Crystal; Space group; Case; Theory; Result
Sr2CoRhSi2; P-4m2; -; r2SCAN+rVV10; formation energy from the elements -0.61 eV atom⁻¹
Ag2CdGa2S8Zn3; #1; (001) surface plane, AgGaS2-terminated, with S beneath, from the bulk band edges; HSE; electron affinity χ 3.92 eV
2H-AgCoO2; #194; Ag diffusion via vacancies, ion charge: 1, path: the easiest; HSE06 on a learned potential's paths; activation energy for migration 0.64 eV
Se8Ti5Tl; #12; (100) surface plane, Se-terminated, with Ti beneath; r²SCAN; E_surf 0.67 J m⁻²
tilasite (AsCaFMgO4); -; (11-1) surface plane, F-terminated, with Mg beneath, from the bulk band edges; HSE; IP 8.19 eV
As4Cd2SiSn; #82; Sn-on-Cd antisite defect, lattice site 2a (0 0 0), growth environment most favourable for its incorporation; r2SCAN+rVV10 with HSE06 band edges; "formation energy at the VBM for charge state +2 -0.49 eV; formation energy at the VBM for charge state +1 0.41 eV; formation energy at the VBM for charge state 0 1.31 eV"
Zr4.333Nb1.667Ni16Ge7; #225; configurationally random alloy; r²SCAN; formation energy from the elements -0.54 eV atom⁻¹
SnYZn; #194; neutral Zn-site vacancy, in the zinc-rich limit; r²SCAN; E_form 0.82 eV